DFT results

Crystal, System, Method, Remark, Vacuum-level step of the doped film minus that of the undoped film (each as the originally higher-level face minus the other) [eV]
a free-standing (101) film of 6 cation layers cut from tetragonal (P42/nmc) HfO2, "indexed on a 3.6 × 3.6 × 5.2 Å cell, with 2 H2O taken up on each face, doped with 1 La for Hf and 1 interstitial H per 45 Å² cell, dopants in the middle layers", PBEsol on r²SCAN+rVV10 geometries, not checked against measurements; sensitive to the arrangement of H; its sign can depend on which middle layer the dopants took, 0.71
vacuum-separated HfO2 (010) slab containing 6 cation planes and constructed from the non-centrosymmetric orthorhombic structure (space group Pca2_1), "polarization along c, 2×1 supercell, unpassivated, 1 Si on Hf sites per 53 Å², in the central layers", LDA on r²SCAN+rVV10 geometries, not checked against measurements; its sign can depend on which middle layer the dopants took, 0.05